First-principles data

At the HSE06+D3(BJ) level, BiSbTe3 (#12) (remark: doubtful: it includes the strain energy of another functional's geometry) shows a mixing enthalpy with respect to P-3m1 Sb2Te3 and P-3m1 Bi2Te3 of 1.433 meV atom⁻¹.